DFT results

a 5-atom Mo cluster on bare TiN(100), lowest form found, unreacted with the surface | PBEsol (remark: the same calculation in r2SCAN+rVV10 missed its lab check) | E_b/n relative to isolated adatoms (positive = attractive) 2.26 eV | detachment energy of one atom to an isolated adatom 2.28 eV | per-atom energy with the bulk metal as zero 1.97 eV | cluster binding energy per atom with respect to atoms in vacuum (> 0 if bound) 5.15 eV | energy to split into supported clusters of 3 and 2 atoms 3.26 eV
2-atom Al cluster on clean Si(100), p(2×2) asymmetric-dimer reconstruction, lowest-energy structure found, unreacted with the surface | r2SCAN+rVV10 (remark: this method missed its lab check) | E_b/n relative to isolated adatoms (positive = attractive) 0.65 eV | detachment energy of one atom to an isolated adatom 1.30 eV | per-atom energy with the bulk metal as zero -0.19 eV | cluster binding energy per atom with respect to atoms in vacuum (> 0 if bound) 3.93 eV